Computed values

cubic Cs4I3Cl in Im-3m, cubic
functional: LDA
hole mass (harmonic mean over directions): 0.680 m_e
shear modulus (Hill average): 10.48 GPa
Young's modulus (Hill average): 26.30 GPa
highest zone-centre vibration of the computed cell: 89.99 cm⁻¹
Poisson's ratio (Hill average): 0.254
longitudinal speed of sound in a polycrystal: 2.554 km/s

AlN, uniaxial strain ε = +3% along [1-100]
functional: PBEsol
hole mass (harmonic mean over directions): 0.663 m_e
energy relative to the unstrained cell: 9.103 meV/atom
uniaxial stress, positive in tension: 9.461 GPa

cubic NaLi2Bi in Fm-3m, cubic, constrained to the NaLi2Sb lattice
functional: LDA
hole mass (harmonic mean over directions): 0.154 m_e

orthorhombic SiGeO4 in Cmmm, orthorhombic
functional: LDA
hole mass (harmonic mean over directions): 1.265 m_e

wurtzite ZnO in P63mc, +3.6% biaxial strain in the (0001) plane, other dimensions held
functional: PBE+D3(BJ)
hole mass (harmonic mean over directions): 0.444 m_e
energy relative to the unstrained cell: 28.79 meV/atom
mean in-plane stress, positive in tension: 9.881 GPa
lab value: unstrained ZnO (P63mc): hole mass 0.59 m_e (overall value)

InGa2PAs2 in I-4m2
functional: r2SCAN
hole mass (harmonic mean over directions): 0.129 m_e

HT-LiCoO2, at a pressure of 10 GPa
functional: LDA
remark: doubtful
hole mass (harmonic mean over directions): 3.147 m_e

rocksalt BaS in Fm-3m, cubic, biaxially strained by +1% in the (001) plane
functional: PBEsol
hole mass (harmonic mean over directions): 0.537 m_e
shear modulus (Hill average): 25.75 GPa
Young's modulus (Hill average): 64.40 GPa
energy relative to the unstrained cell: 1.878 meV/atom
mean in-plane stress, positive in tension: 1.093 GPa

tetragonal ScInN2 in P4/mmm, tetragonal, at a pressure of 6 GPa
functional: PBEsol
remark: doubtful
hole mass (harmonic mean over directions): 0.505 m_e

trigonal BeCdZnTe3 in P3m1, trigonal
functional: PBEsol
hole mass (harmonic mean over directions): 0.251 m_e
shear modulus (Hill average): 21.93 GPa
Young's modulus (Hill average): 57.20 GPa
elastic constant C11: 78.08 GPa
elastic constant C12: 31.62 GPa

rhombohedral CaCdC2O6 in R-3, rhombohedral
functional: r2SCAN
hole mass (harmonic mean over directions): 2.012 m_e

GeSi3 in P3m1, +1.6% biaxial strain in the (0001) plane
functional: WC
hole mass (harmonic mean over directions): 0.183 m_e

cubic perovskite CsHgF3
functional: PBEsol
remark: doubtful
hole mass (harmonic mean over directions): 0.828 m_e

hexagonal Na3Li3Sb2 in P-6m2, hexagonal
functional: PBEsol
hole mass (harmonic mean over directions): 0.316 m_e
shear modulus (Hill average): 12.81 GPa
Young's modulus (Hill average): 32.66 GPa
highest zone-centre vibration of the computed cell: 312.8 cm⁻¹
Poisson's ratio (Hill average): 0.275
longitudinal speed of sound in a polycrystal: 3.819 km/s

delafossite LaCuO2 in R-3m, rhombohedral
functional: PBE
remark: doubtful
hole mass (harmonic mean over directions): 1.819 m_e

orthorhombic HfGeO4 in Cmmm, orthorhombic
functional: PBE
hole mass (harmonic mean over directions): 1.829 m_e